[LDA] Rh2AgSn (space group Fm-3m): formation energy from the elements = -0.25 eV/atom
[PET-OMat-S (machine-learned potential)] BeHgS2 (space group Cm), +0.75% biaxial strain in the (001) plane: total energy per atom referenced to zero strain = 0.683 meV per atom, average in-plane normal stress (+ tensile, − compressive) = 0.740 GPa
[PET-OMAD-S+D3(BJ) (machine-learned potential)] Cd2Be3S2Te3 (space group R3m): VRH shear modulus G = 23.03 GPa, VRH-averaged elastic modulus E = 61.27 GPa, elastic constant C11 = 85.96 GPa, elastic constant C12 = 40.82 GPa, elastic constant C13 = 41.20 GPa, elastic constant C33 = 133.5 GPa
[HSE] NaLiTe (space group F-43m): theoretical lowest direct bandgap = 3.307 eV
[LDA] PtPd3 (space group #65): lowest q = 0 optical phonon frequency ν_opt (minus sign if imaginary) = 107.0 1/cm
[LDA] InGaS2 (space group P21/m), +2.4% biaxial strain in the (010) plane: total energy per atom referenced to zero strain = 4.006 meV per atom, average in-plane normal stress (+ tensile, − compressive) = 1.106 GPa
[r²SCAN] Cd5Sn3Se8 (space group #166), -3% isotropic strain within the (0001) plane: a = 7.989 Å, cell length c = 20.68 Å, calculated density = 6.753 g/cm3, mean nearest-neighbour (NN) spacing = 2.848 Å, shortest center-to-vertex distance in the Se coordination polyhedron = 2.816 Å, longest Se bond length in the first coordination shell = 2.944 Å
[PET-OMAD-S (machine-learned potential)] NbPtGe (space group #186): bulk modulus = 189 GPa
[r²SCAN] NaLiS (space group P4/nmm): formation energy from the elements = -1.43 eV/atom
[GGA-PBEsol] Ba2PtSe (space group #166): orientationally averaged refractive index in the long-wavelength limit = 2.818
[GGA-PBEsol] Cd5PbSSe5 (space group R3) (remark: doubtful): average high-frequency dielectric constant = 7.487, orientationally averaged refractive index in the long-wavelength limit = 2.736
[GW (G₀W₀@r²SCAN)] ordered Mg0.25Cd0.25Zn0.5Se (space group #38): theoretical lowest direct bandgap = 2.456 eV
[DD-r²SCANH] Li4AgNI2 (space group #71): theoretical electronic band gap = 3.27 eV
[r²SCAN] In3GaB2Sb6 (space group P3m1): calculated density = 5.715 g/cm3, mean nearest-neighbour (NN) spacing = 2.553 Å, a = 4.279 Å, cell length c = 21.37 Å, mean first-shell distance ⟨R⟩ for the Sb site = 2.662 Å
[PBEsol+DMFT] LaCo4Ga (space group #65): highest long-lived on-site d-electron moment in the paramagnetic (PM) phase = 0.853 Bohr magnetons, largest equal-time local magnetic moment of any d shell = 1.616 Bohr magnetons, quasiparticle mass renormalization = 2.542
[GGA-PBEsol] Ba3NF3 (space group P21/m): εs = 33.3
[r²SCAN] TiCr2 (space group Fd-3m), -0.5% uniaxial strain along [111]: a = 6.819 Å, calculated density = 6.363 g/cm3, mean nearest-neighbour (NN) spacing = 2.543 Å, shortest center-to-vertex distance in the Cr coordination polyhedron = 2.406 Å, longest Cr bond length in the first coordination shell = 2.416 Å, mean transverse normal strain = 0.162 % [measured: unstrained TiCr2 (C15, Fd-3m): a = 6.993 Å]
[LDA] Ca3AlN (space group #221): density of states within about 0.2 eV of the Fermi energy = 0.758 states/eV per atom, VRH shear modulus G = 38.96 GPa, VRH-averaged elastic modulus E = 94.73 GPa, elastic constant C11 = 101.9 GPa, elastic constant C12 = 32.39 GPa, elastic constant C44 = 42.04 GPa
[GGA-PBEsol] Mg2LaCu (space group #216) (remark: without LO-TO splitting): highest phonon wavenumber at q = 0 (without LO–TO splitting) = 239 1/cm
[optB88-vdW] LuTlSe2 (space group #166): atomic volume = 28.4 Å3/atom
[GGA-PBEsol] Zr2Pt2SnSi (space group R3m): εs = 20.8
[r²SCAN+SOC] TiV6Ga (space group Amm2), on the lattice of TiNb6Ga: theoretical electronic band gap = 0.00 eV
[GW (G₀W₀@HSE06)] tetragonal BaWO4: theoretical lowest direct bandgap = 7.612 eV
[r²SCAN] ordered AgAl0.5In0.5 (space group #160): phonon-limited in-plane resistivity ρab at 300 K = 7.475 uOhm cm, c-axis ρe-ph at 300 K = 10.14 uOhm cm, dimensionless electron–phonon coupling λel-ph = 0.434, electron MFP at 300 K = 13.10 nm